Computed values

1. an isolated pair of neutral Re and Ir atoms, lowest electronic state found, spin-unrestricted: scalar-relativistic r2SCAN spin-squared expectation value ⟨S²⟩ at 1.6 Å 2.01, spin-squared expectation value ⟨S²⟩ at 1.8 Å 2.01, spin-squared expectation value ⟨S²⟩ at 2 Å 6.05